Computed values

crystal & symmetry & system & theory & ΔE relative to the P4/mmm ordered structure (0% unlike pairs) [meV atom⁻¹] \\
\hline
TaVIr2 & P4/mmm & P4/mmm order with 100% unlike pairs & SevenNet-l3i5 (machine-learned potential) & -56.39 \\